DFT results

With transition-state theory on ωB97M-V//r²SCAN+rVV10, we obtain for (cyclopentadienyl)tris(dimethylamido)hafnium adsorbed on a full inhibitor layer of CF3COOH (bound by CF3COOH + NH2* → C2O2F3* + NH3; 3.4 per nm²), less one molecule per cell, on amorphous Si₃N₄ film surface with NH₂ and NH site densities of 4.3 and 4.3 nm⁻², respectively (1.16 nm² supercell, gas pressure 10 Pa) (remark: not checked against measurements; one patch of a glass that a learned potential made; the slab has a lower form; with estimated vibrations) a log10 of the equilibrium fractional coverage by the intact molecule, ignoring reactions (250 °C) of -5.4.
Calculations on tris(dimethylamino)silane adsorbed on a full inhibitor layer of (dimethylamino)trimethylsilane (bound by SiMe3(NMe2) → SiC5H14N* + ½ H2; 2.0 per nm²), less one molecule per cell, on clean W(110) (1.48 nm² supercell, gas pressure 10 Pa) with transition-state theory on rev-vdW-DF2//r²SCAN+rVV10 (remark: not checked against measurements; with estimated vibrations) yield a log10 of the equilibrium fractional coverage by the intact molecule, ignoring reactions (250 °C) of -6.1.